{"compound": "NiAs-type NiBi", "space_group": "P63/mmc", "system": "(10-10) surface, 14.2 Å film", "method": "LDA", "work function [eV]": 4.4}
{"compound": "rock salt TiN (001) surface", "space_group": "#225", "system": "16.8 Å film", "method": "PBE", "work function [eV]": 2.9, "measured": "TiN (Fm-3m): work function 3.74 eV"}